Task: estimate the M08-HX result for cesium mercury tin sulfide (Cs$_{2}$HgSnS$_{4}$) (space group C2).
Answer: calculated minimum direct band gap 5.086 eV